Calculated properties

Task: estimate the DFT (r2SCAN) result for interstitial O (O_i) in W2C [P-31m] (under 1 bar each of H2O and H2, if no compound forms) (remark: not checked against measurements).
Answer: log10 of the oxygen solubility (atoms per host atom) at 100 °C -27.0, log10 of the oxygen solubility (atoms per host atom) at 400 °C -16.1 and log10 of the oxygen solubility (atoms per host atom) at 800 °C -10.8

Q: What does RPBE on rescaled r2SCAN geometries give for interstitial O (O_i) in Ti2AlN [P63/mmc] (under 1 bar of O2, if no compound forms) (remark: not checked against measurements; beyond the dilute limit, so only a formal value)?
A: The log10 of the oxygen solubility (atoms per host atom) at 100 °C is 35.3, the log10 of the oxygen solubility (atoms per host atom) at 400 °C is 17.2 and the log10 of the oxygen solubility (atoms per host atom) at 800 °C is 8.9.